compound & space group & case & theory & remark & result \\
\hline
pristine Ru(0001) & - & surface Ru atom (bonded to 9 Ru, and to C and Si of the adsorbate; 0.2 Å above the adsorbate-free surface's top heavy atom) beside reacted SiMe3(NHSiMe3) (split into C5H16NSi2 (on Ru) and CH3 (on Ru)), surface coverage 0.99 nm⁻² & r2SCAN on r2SCAN+rVV10 geometries & other products may be lower & Bader charge of Ru (ground state) -0.13 e; Bader charge of Ru (with the core hole, counting its charge) -0.40 e \\
isolated K atom on substrate-free 1T-PtS2 single layer with a cross-layer S vacancy pair on nearest-neighbour top and bottom sites & - & at the transition state for crossing the sheet & r2SCAN+rVV10 & - & deformation energy of the sheet 3.33 eV \\
a-SiO2 with a surface OH coverage of 4.1 per nm² & - & butanethiol adsorbed, 1.45 nm² of surface per supercell & transition-state theory on r2SCAN+rVV10 & not checked against measurements; one patch of a glass that a learned potential made; the slab has a lower form & Arrhenius activation energy of molecular desorption (250 °C) 0.82 eV; log10 of the prefactor of molecular desorption in s⁻¹ (250 °C) 17.4; log10 of the rate constant of molecular desorption in s⁻¹ (150 °C) 7.6; log10 of the rate constant of molecular desorption in s⁻¹ (250 °C) 9.5; log10 of the rate constant of molecular desorption in s⁻¹ (350 °C) 10.8; log10 of the rate constant of molecular desorption in s⁻¹ (450 °C) 11.7 \\
surface reaction CH3CO(a) → CH3C(a) + O(a) on Rh(111) at a pre-existing CH3C coverage of 6.0 nm⁻² & - & slab area 1.01 × 10⁻¹⁴ cm² per cell & optB88-vdW//rev-vdW-DF2 & not checked against measurements & reaction energy (each species adsorbed separately) 0.10 eV \\
Si-O bond breaking (Zr silicate cluster: Si(OH)3-OZr(OH)3, etchant: HF + H3O⁺, solvent: water) & - & extra explicit H2O: 3, etchant: 1 mol/L, preassociated, mechanism: associative & r2SCAN-D4/SMD//B3LYP-D4 & this method missed its lab check; includes the metal's uptake of water; the metal may hold too few waters; forms with a further bridge, which can be much lower, were left out & Gibbs energy of the product complex relative to the separated reactants (25 °C) -63.5 kJ/mol \\
pristine W(110) & - & surface W atom (bonded to 10 W, and to 2 C of the adsorbate; level with the adsorbate-free surface's top heavy atom) beside intact adsorbed hexafluoroacetylacetone (enol), surface coverage 0.88 nm⁻² & r2SCAN on r2SCAN+rVV10 geometries & - & Bader charge of W (ground state) 0.26 e; Bader charge of W (with the core hole, counting its charge) -0.34 e \\
Si dangling bond (backed by two Si and one Ge) with added F near the interface of SiO2 on Si0.75Ge0.25(110) strained to Si & - & within Si0.75Ge0.25, 0.9 Å from interface no. 2 & HSE & one site in one model; the site was built around H, so may be tight; a lower structure may be missing; not checked against measurements & passivation reaction energy (negative if exothermic) exchanging atoms with F2 molecules (Fermi level at mid-gap of Si0.75Ge0.25) -4.52 eV; passivation reaction energy (negative if exothermic) from HF, releasing 1/2 H2 (Fermi level at mid-gap of Si0.75Ge0.25) -1.62 eV \\
Co & P63/mmc & randomly placed Si atoms on Co sites, 3.1 per 100 lattice sites, begun with parallel moments & GGA-PBEsol & - & mean size of an atom's magnetic moment 1.46 μB; largest size of an atom's magnetic moment 1.58 μB \\